DFT results

Compound  Space group  lab value  Theory  D_calc [g cm⁻³]  Decomposition energy (negative if stable) [meV atom⁻¹]  Energy of cohesion [eV/atom]
stishovite (SiO2)  P42/mnm  density 4.3 g/cm³ (stishovite), cohesive energy 1809.7 kJ/mol, or 6.252 eV per atom (stishovite, 298 K, enthalpy of atomisation from thermochemical data)  r²SCAN  4.27  143  6.33